According to RPBE on r2SCAN geometries, the (111) CTB in Al (aluminum) in Fm-3m, No. 225 (remark: not checked against measurements) has a fault energy of 51.8 mJ/m². At the DFT-r2SCAN level, the (111) CTB in ZnS (zinc sulfide) in F-43m, No. 216 (a rotation twin, with 2×10²⁰ free electrons per cm³) (remark: not checked against measurements) shows a fault energy of 6.8 mJ/m². According to PBEsol on r2SCAN geometries, the (111) ISF in Cu (copper) in Fm-3m, No. 225 has a fault energy of 47.0 mJ/m². According to RPBE on r2SCAN geometries, the stacking fault on (0001) in NbSi2 in P6222 (with a shift of 1/6[2-1-10]) (remark: the same calculation in r2SCAN missed its lab check) has a fault energy of 384 mJ/m². According to HSE06 on r2SCAN geometries, the intrinsic stacking fault on (111) in Si in Fd-3m (under 3% compressive strain along the plane's normal, counting the work against that constant stress) (remark: not checked against measurements) has a fault energy of 81.9 mJ/m². According to HSE06 on r2SCAN geometries, the intrinsic stacking fault on (111) in Ge in Fd-3m (in a short supercell) (remark: the same calculation in r2SCAN missed its lab check on alloys) has a fault energy of 68.5 mJ/m². At the HSE06 on r2SCAN geometries level, the I2 stacking fault on (0001) in a random wurtzite Ga0.75Sc0.25N alloy (without segregation) (remark: the same calculation in r2SCAN missed its lab check) shows a fault energy of 211 mJ/m². According to PBEsol on r2SCAN geometries, the IDB*-type inversion domain boundary on the (10-10) plane of InN (indium nitride) in P63mc, No. 186 (under 3% compressive strain along the plane's normal, counting the work against that constant stress) (remark: not checked against measurements) has a fault energy of 247 mJ/m². At the LDA on r2SCAN geometries level, the four-layer hexagonal inclusion on (111) in InP (indium phosphide) in F-43m, No. 216 (both faces together) (remark: not checked against measurements) shows a fault energy of 47.7 mJ/m². At the DFT-r2SCAN level, the four-layer hexagonal inclusion on (111) in Ag (silver) in Fm-3m, No. 225 (both faces together) (remark: not checked against measurements) shows a fault energy of 37.4 mJ/m² and a fault energy before relaxation of 38.4 mJ/m². According to LDA on r2SCAN geometries, the (111) CTB in Au (gold) in Fm-3m, No. 225 (under 3% compressive strain along the plane's normal, counting the work against that constant stress) (remark: not checked against measurements) has a fault energy of 26.5 mJ/m². According to DFT-r2SCAN, the intrinsic stacking fault on (111) in a random zinc-blende Ga0.75Al0.25As alloy (without segregation) (remark: this method missed its lab check) has a fault energy of 44.1 mJ/m². According to HSE06 on r2SCAN geometries, the coherent twin boundary on (111) in ZnTe in F-43m (a rotation twin, with 10×10²⁰ free electrons per cm³) (remark: not checked against measurements; the cell has little or no gap) has a fault energy of 9.0 mJ/m². According to PBEsol on r2SCAN geometries, the I1 stacking fault on (0001) in CdS in P63mc (under 3% compressive strain along the plane's normal, counting the work against that constant stress) (remark: not checked against measurements) has a fault energy of 4.9 mJ/m². At the DFT-r2SCAN level, the (110) antiphase boundary in GaAs (gallium arsenide) in F-43m, No. 216 (after sliding sideways from the ideal structure, under 2% tensile biaxial strain in the plane) (remark: not checked against measurements) shows a fault energy of 455 mJ/m². At the PBEsol on r2SCAN geometries level, the intrinsic stacking fault on (111) in a random zinc-blende Cd0.5Mg0.5Te alloy (without segregation) (remark: the same calculation in r2SCAN missed its lab check) shows a fault energy of 3.1 mJ/m². At the LDA on r2SCAN geometries level, the (6,2) 2SSF on (0001) in SiC (silicon carbide) in P63mc, No. 186 (4H polytype, Zhdanov numbers counted towards the Si face, with 10×10²⁰ free holes per cm³) (remark: not checked against measurements) shows a fault energy of 24.2 mJ/m². At the PBEsol on r2SCAN geometries level, the (001) antiphase boundary in Cu3Au in Pm-3m, No. 221 (with a shift of 1/2[110]) (remark: the same calculation in r2SCAN missed its lab check) shows a fault energy of 36.9 mJ/m². According to PBEsol on r2SCAN geometries, the I2 stacking fault on (0001) in GaN in P63mc (under 2% compressive biaxial strain in the plane) (remark: not checked against measurements) has a fault energy of 39.7 mJ/m². At the PBEsol on r2SCAN geometries level, the coherent twin boundary on (112) in Nb in Im-3m (after sliding sideways from the ideal structure) (remark: not checked against measurements) shows a fault energy of 264 mJ/m². At the HSE06 on r2SCAN geometries level, an intrinsic-type stacking fault lying on (111) in substitutionally disordered ZB-InP0.5As0.5 (without segregation) (remark: the same calculation in r2SCAN missed its lab check) shows a fault energy of 20.6 mJ/m². According to RPBE on r2SCAN geometries, the (111) antiphase boundary in CuAu in P4/mmm, No. 123 (with a shift of 1/2[10-1]) (remark: the same calculation in r2SCAN missed its lab check) has a fault energy of 68.3 mJ/m². At the DFT-r2SCAN level, the inclusion of four hexagonally stacked layers on (111) in GaSb in F-43m (both faces together) (remark: not checked against measurements) shows a fault energy of 99.0 mJ/m² and a fault energy before relaxation of 101 mJ/m². At the PBEsol on r2SCAN geometries level, the (0001) I1 intrinsic stacking fault in AlN (aluminum nitride) in P63mc, No. 186 (with 2×10²⁰ free holes per cm³) (remark: not checked against measurements) shows a fault energy of 96.5 mJ/m².